DFT results

trigonal Mo4Ti4C3N5 (P3m1), W_Mo (site 2 of 4), with 25% tungsten; HSE06; electronic density of states near the Fermi level (within about 0.4 eV) 0.360 states/eV per atom
rhombohedral tin zirconium chloride SnZrCl6 (R-3), Ag_Sn, site fraction 1/4; PET-OMat-S (machine-learned potential); substitution energy 1.84 eV